Calculated properties

* amorphous HfO2 with 6.7 F per nm², C atom (bonded to 3 F and C; one of 2 alike) of intact adsorbed hexafluoroacetylacetone (enol), coverage 0.84 per nm²: r²SCAN+rVV10 (remark: one small patch, and a learned potential made the glass; the surface is metastable, as it has a lower form; a bond of the surface opens) shortest bond length C-F 1.33 Å, longest bond length C-F 1.36 Å, bond length C-C 1.55 Å, height above the adsorbate-free surface's top heavy atom -0.9 Å
* F⁻-induced Si–N bond scission in SiF3-NHSi(NH2)3 (a cluster representing silicon nitride) in water, 3 added explicit waters, c(etchant) = 1 mol/L, along the associative path: ωB97M-V/C-PCM//B3LYP-D4 (remark: this method missed its lab check) Gibbs energy of the third intermediate relative to the separated reactants (adduct, 25 °C) 0.0 kJ/mol, Gibbs energy of the fourth transition state relative to the separated reactants (H transfer, 25 °C) 17.7 kJ/mol, Gibbs energy of the fourth intermediate relative to the separated reactants (adduct, 25 °C) -49.6 kJ/mol, Gibbs energy of the fifth transition state relative to the separated reactants (Si-N breaks, 25 °C) -23.1 kJ/mol, Gibbs energy of the product complex relative to the separated reactants (25 °C) -51.1 kJ/mol
* Ru(acac)2(CO)2 adsorbed on Ru(10-15) precovered with 5.9 O per nm², 1.69 nm² cell, acac: acetylacetonate: RPBE//rev-vdW-DF2 (remark: the same calculation in rev-vdW-DF2 missed its lab check on clean surfaces; the layer rearranges into a higher form than its reference, and a lower one may exist; the search may have missed a lower arrangement of the layer) adsorption energy (negative if bound) 1.66 eV
* the gas-phase abstraction Pt(CH3)2(cod) + O → Pt(cyclo[CH2CH2CHCHCH2CHCHCH])(CH3)2 + OH, cod: 1,5-cyclooctadiene: ωB97X-D3(BJ) C-H distance (reacting bond in the first reactant) 1.11 Å, C-H Mayer bond order (reacting bond in the first reactant) 0.94, Hirshfeld charge on the Pt in the first reactant 0.36 e, Hirshfeld charge on the C at the reaction site in the first reactant -0.07 e
* SiO2/GaN(1-100) interface, O vacancy (charge 0; 1.4 Å into the amorphous SiO2 from the interface; nearest its centre are Si at 1.4 Å, Si at 1.4 Å and O at 2.2 Å) in a stack: PBEsol on HSE06 geometries (remark: atoms' shifts narrowly missed their lab check; one small model of the interface) initial-state Ga 2p binding-energy shift caused by the defect (one atom 3.4 Å from the defect's centre) -0.03 eV, initial-state O 1s binding-energy shift caused by the defect (one atom 3.5 Å from the defect's centre) 0.05 eV, initial-state Ga 2p binding-energy shift caused by the defect (one atom 3.7 Å from the defect's centre) 0.00 eV, initial-state Ga 2p binding-energy shift caused by the defect (one atom 3.8 Å from the defect's centre) -0.02 eV, initial-state N 1s binding-energy shift caused by the defect (one atom 3.9 Å from the defect's centre) -0.07 eV
* alpha-gallium nitride, Mn-S pair (Mn(Ga)–S(N)), charge state +1, Cs symmetry: r2SCAN mean distance from S to 3 Ga neighbours (for the defect's S) 2.242 Å, net spin moment 4 μB
* amorphous multicomponent oxide with In, Ga and Zn cations in a mole ratio of 5:1:6, Zn atom (with a share of the trapped electrons; neighbours O at 1.94, 1.95 and 2.03 Å; nearest metal In at 2.50 Å; 3.86 Å from the defect) at an O vacancy holding one H (charge -1; as H on metal; the missing O was bonded to 3 In and 1 Zn; nearest metals Zn at 1.7 Å, In at 1.9 Å, In at 2.7 Å, Zn at 3.1 Å and In at 3.2 Å): LAK ΔSCF on r²SCAN geometries (remark: not checked against measurements; a learned potential made the glass; metals trap two of the electrons, and in HSE06 such forms are almost never as stable as charge +1; without the cell's charged background, about 0.2 eV higher per unit of positive charge) core-level Zn 2p binding-energy shift (relative to its element's mean in the defect-free film) 0.07 eV
* reaction Ru(EtCp)2* → Ru(EtCp)* + (EtCp)* on Al-terminated RuAl(100) precovered with 1.2 (EtCp) per nm², periodic surface cell of 1.61 square nanometres: harmonic transition-state theory on optB88-vdW//rev-vdW-DF2 (remark: the same calculation in rev-vdW-DF2 missed its lab check on clean surfaces' barriers; the barrier may be too high, as the path starts above the reactants' lowest state; the layer rearranges into a higher form than its reference, and a lower one may exist; the search may have missed a lower arrangement of the layer; the saddle is mainly another motion than the bond's breaking; may be too fast, as any rise to the separated fragments isn't counted) log10 of the forward rate constant in s⁻¹ (200 °C) -12.5, log10 of the forward rate constant in s⁻¹ (300 °C) -8.0, log10 of the forward rate constant in s⁻¹ (400 °C) -4.9, log10 of the reaction probability per collision from the gas (300 °C, if the layer doesn't block it) -16.2
* Cu on Ga's site near the interface of amorphous Al2O3 on amorphous InGaZnO4, 0.5 Å into the amorphous InGaZnO4 from interface 2, at a site bonded to 5 O: TASK (remark: one site in one model; shallow levels aren't counted) stable charge with the Fermi level at the VBM of amorphous InGaZnO4 0.00 e, stable charge with the Fermi level at the CBM of amorphous InGaZnO4 -1 e
* diamond cubic silicon, Bi-Pt pair (Bi(Si)–Pt(Si)), charge 0, spin 1/2, about Cs symmetry, nucleus: Si with 4 Si at 2.35 to 2.36 Å, 5.6 Å from the atom with the most spin: HSE06 (remark: the ground state is unsure; the isotropic part lacks core polarization) principal ²⁹Si hyperfine value (smallest in size) -25.4 MHz, principal ²⁹Si hyperfine value (middle in size) -26.1 MHz, principal ²⁹Si hyperfine value (largest in size) -37.9 MHz
* tin (I41/amd, No. 141), β-tin-type (A5) structure, tensile loading along [110] with all remaining stresses relaxed to zero: r2SCAN lowest phonon frequency (over a small supercell's wavevectors without the translations, negative if imaginary, at 12.5% tensile strain) 0.50 THz
* Ge(111):H (1 H per top Ge), etch step (*Ge)GeH2Cl + HF(g) → *GeH + GeH2ClF(g) (HF breaking the last Ge-Ge back bond), lateral cell size: 1.25 nm²: r²SCAN+rVV10 Ge-F distance at the transition state (a bond that the reaction forms) 2.06 Å, Ge-H distance at the transition state (a bond that the reaction forms) 1.96 Å, F-H distance at the transition state (a bond that the reaction breaks) 1.07 Å, Ge-Ge distance at the transition state (a bond that the reaction breaks) 2.90 Å, lower bound on the transition state's imaginary frequency 442 cm-1
* second transition state in the aqueous oxidation of the Si-H bond of SiH(SiH3)(OH)-H (a cluster model of silicon) by H2O2, 3 further explicit waters, etchant at 1 mol/L, multistep oxidation; at this point: H-O forms, Si-H breaks, O-O breaks and H transfer: B3LYP-D4/C-PCM Si-H distance (bond to the leaving group) 1.608 Å, magnitude of the imaginary frequency 587 cm-1
* cubic yttrium oxide, Si replacing Y (Si(Y)), yttrium site having 6 oxygen neighbours, mean distance 2.28 Å, excess of spin-up over spin-down worth 0 μB at charge -1 and 1 μB at charge -2, charge -2 relaxed to a metastable form: HSE06 (remark: it has rearranged away from the named sites; such energies were too low in their lab check) vertical photoionization energy (electron release from charge -2) 1.32 eV
* amorphous In-Ga oxide (In:Ga = 1:5), O atom (neighbours Ga at 1.85 Å (which has 5 O), Ga at 1.87 Å (4 O), In at 2.16 Å (5 O)), defect-free, quenched sample 6, 1 eV broadening, energy scale calibrated to ZnO's measured peak: r²SCAN with a full core hole (remark: such values missed their lab check; a learned potential made the glass) onset of the O K-edge absorption (where the cross-section reaches 0.25 Mb) 532.94 eV, centroid of the O K-edge absorption (over 528 to 548 eV) 538.69 eV, peak energy of the O K-edge absorption (1st of 4 peaks) 534.6 eV, peak energy of the O K-edge absorption (2nd of 4 peaks) 537.0 eV, peak energy of the O K-edge absorption (3rd of 4 peaks) 540.9 eV, peak energy of the O K-edge absorption (4th of 4 peaks) 545.3 eV
* adsorbed SiH2I2 on CoSi(100) (mixed Co/Si termination, Cl precoverage 8.5 nm⁻²), periodic surface cell of 1.17 square nanometres: rev-vdW-DF2 (remark: the surface itself rearranges; it may split as it lands) net Bader charge on the adsorbate 0.04 e, work function change on adsorption -0.08 eV, highest harmonic wavenumber of the adsorbate 2198 cm-1
* monoclinic gallium oxide, Mo replacing Ga (Mo(Ga)), charge 0, spin 3/2, on the Ga site with 6 O at a mean 2.00 Å, about Cs symmetry, nucleus: Ga with 6 O at 1.93 to 2.08 Å, 3.09 Å from the atom with the most spin, mean of 2 alike: r²SCAN on HSE06 geometries (remark: the isotropic part lacks core polarization; in a test radical the isotropic part was over 25% off the all-electron value) isotropic ⁶⁹Ga hyperfine coupling a 60.4 MHz, axial ⁶⁹Ga hyperfine coupling b (A∥ = a + 2b) 0.81 MHz
* clean rutile GeO2 (110) surface, ordered monolayer of C6H6O (R-OH → RO* + H*, R = phenyl, H* on a surface anion), surface density 2.8 molecules per nm², 1 in each cell: rev-vdW-DF2 (remark: sensitive to the slab's thickness) mean number of bonds to the surface 1 per molecule, bond length from the molecule's O to the surface's Ge 1.88 Å
* a-InGaZnO4 slab with a surface OH concentration of 6.9 per nm², reaction OH* + EtOH → OEt* + H2O (surface group's replacement), computational cell spanning 1.16 nm^2: r²SCAN+rVV10 (remark: one patch of a glass that a learned potential made) zero-point correction to the activation barrier (from the adsorbed state) -0.08 eV, zero-point correction to the transition-state energy (relative to the separated reactants) 0.00 eV, zero-point correction to the adsorption energy before reaction 0.08 eV, zero-point correction to the reaction energy (from the separated reactants to the separated products) -0.08 eV
* Sc- and W-codoped o-Hf0.5Zr0.5O2 (Pca2₁), Sc at 6.25% and W at 3.12% of the cation sublattice, unstressed, a single quasi-random Zr15Hf14Sc2WO64 supercell, uniform P reversal in which polar and spacer layers trade places: r2SCAN (remark: not checked against measurements; another path to the same state is lower) switching barrier 59.4 meV per formula unit
* Mo(CO)4 on the Mo/Si-terminated (110) surface of tetragonal MoSi2: r²SCAN+rVV10//rev-vdW-DF2 (remark: the same calculation in rev-vdW-DF2 missed its lab check; a ligand is bound by another atom than usual) formation energy (against Mo(s), CH4(g), H2O(g) and H2(g)) 5.94 eV
* interstitially incorporated Mo in amorphous Al3O3N, charge state q = +2, arithmetic mean over cells: r2SCAN (remark: not checked against measurements; a learned potential made the glass; a lower path may be missing) barrier to migrate 10 Å from its lowest site 3.54 eV
* cubic indium oxide, Sn-Zn pair (Sn(In)–Zn(In)), charge +1, spin 1/2, on the In site with 6 O at a mean 2.19 Å and the In site with 6 O at a mean 2.19 Å, about C1 symmetry, nucleus: O with 4 In at 2.15 to 2.29 Å, 2.66 Å from the atom with the most spin: HSE06 (remark: a lower, rearranged state exists) isotropic ¹⁷O hyperfine coupling a -12.4 MHz, axial ¹⁷O hyperfine coupling b (A∥ = a + 2b) -15.4 MHz, quadrupole coupling eQVzz/h of ¹⁷O -1.26 MHz, field-gradient asymmetry η 0.42, net spin on the atom (in its Voronoi cell) 0.086 electrons, net s spin on the atom (in its PAW sphere) 0.002 electrons
* sinoite (disilicon dinitride oxide), interstitial S (S(i)), at the global minimum of its migration energy profile: r2SCAN (remark: not checked against measurements) relaxation volume (charge -2, Fermi level at the valence band top) 18.1 Å³, relaxation volume (charge -2, Fermi level at the conduction band bottom) -3.1 Å³
* ZnTe (F-43m), Mo on Zn's site: HSE06 (remark: a charge may not be stable) highest stable charge 2 e
* zinc-blende SiGe (F-43m), Zn on Si's site, an ordered alloy, charge 0, spin 1, about C3v symmetry, nucleus: Ge with 4 Si at 2.40 to 2.41 Å, 3.91 Å from the atom with the most spin, mean of 6 alike: PBEsol on HSE06 geometries (remark: probably depends on the cell's size) net spin on the atom (in its Voronoi cell) 0.024 electrons
* monoclinic zirconia (P21/c, No. 14), Sr-H pair (Sr(Zr)–H(i)), ground-state structure at each charge state q: DD-r²SCAN (remark: the pair may not be bound; not checked against measurements) relaxation volume (charge -3, Fermi level at the valence band top) 18.5 Å³, relaxation volume (charge -3, Fermi level at the conduction band bottom) 17.6 Å³, slope of the formation energy with tensile biaxial strain in the (001) plane (charge -3, Fermi level at the valence band top) -302 meV/%, slope of the formation energy with tensile strain under uniaxial stress along [100] (charge -3, Fermi level at the valence band top) -187 meV/%
* O on C's site with added H near the interface of nitrided SiO2 on the polar faces of 4H-SiC, depth 6.8 Å into 4H-SiC measured from interface 1, the (0001) Si face of 4H-SiC facing nitrided SiO2: HSE06 (remark: one site in one model; the passivant doesn't stay bonded at the defect) net spin moment (charge state +1) 0.00 μB
* alpha-alumina, C-Ga pair (C(O)–Ga(Al)), charge 0, spin 1, about C1 symmetry, nucleus: O with 4 Al at 1.86 to 2.06 Å, 2.6 Å from the atom with the most spin: DD-PBE0 on HSE06 geometries isotropic ¹⁷O hyperfine coupling a -16.6 MHz, axial ¹⁷O hyperfine coupling b (A∥ = a + 2b) -5.17 MHz, quadrupole coupling eQVzz/h of ¹⁷O 2.51 MHz, net spin on the atom (in its Voronoi cell) 0.060 electrons
* ZrF3–F bond-breaking step ZrF4* → ZrF3* + F* on Al-terminated D023-ZrAl3(110): harmonic transition-state theory on RPBE//rev-vdW-DF2 log10 of the forward rate constant in s⁻¹ (200 °C) 5.1, log10 of the forward rate constant in s⁻¹ (300 °C) 6.7, log10 of the forward rate constant in s⁻¹ (400 °C) 7.7, log10 of the backward rate constant in s⁻¹ (300 °C, per site at unit coverages) 10.4, log10 of the reaction probability per collision from the gas (300 °C) -2.3
* In-As bond breaking by OH⁻(aq) in InAs modeled as an In(OH)2(H2O)-AsH2 cluster, hydrolysis reaction, 4 additional explicit waters, etchant concentration 1 mol/L: ωB97M-V/C-PCM//B3LYP-D4 (remark: this method missed its lab check; includes the metal's uptake of water; the metal may hold too few waters) Gibbs energy of the reactant complex relative to the separated reactants (25 °C) -64.5 kJ/mol, Gibbs energy of the first transition state relative to the separated reactants (In-As breaks, 25 °C) 35.0 kJ/mol, Gibbs energy of the intermediate relative to the separated reactants (with the bond broken and no new group other than water on the metal, 25 °C) 30.0 kJ/mol, Gibbs energy of the second transition state relative to the separated reactants (H transfer, 25 °C) 44.1 kJ/mol, Gibbs energy of the product complex relative to the separated reactants (25 °C) -1.6 kJ/mol
* aqueous cleavage of the Si-H bond of Si-H at a corner of a ten-atom cage cut from silicon and capped with H, as on a (111) face (a cluster model of silicon) by F⁻ with NH4⁺, 3 extra explicit H2O, [preassociated etchant] = 1 M, associative alternative to the lowest-energy path found: PBE0-D3(BJ)/SMD//B3LYP-D4 (remark: this method missed its lab check; rough, as a constrained structure stands in for a saddle) Gibbs energy barrier at 25 °C (largest rise from the reactants or any minimum reached first) 130.4 kJ/mol